| Crystal | Space group | Case | Functional | Remark | Result |
|---|---|---|---|---|---|
| SrVMnP2 | No. 119 | - | HSE06 | doubtful | density of electronic states g(E) within roughly 0.2 eV on either side of the Fermi level 0.148 states/eV per atom; spin polarization near the Fermi level -99.64 %; highest spin moment of any atom 3.757 μB |
| Zr4Ta2SiC4 | No. 12 | 8 GPa | HSE06 | - | density of electronic states g(E) within roughly 0.4 eV on either side of the Fermi level 0.268 states/eV per atom |
| K2CAs2 | No. 139 | - | PBEsol | - | formation energy per atom 0.19 eV per atom |
| VMo3B4 | Cmc21 | Cmc21 order with 40% unlike pairs | PET-OMAD-S (machine-learned potential) | - | cell volume per atom 9.9 Å3/atom |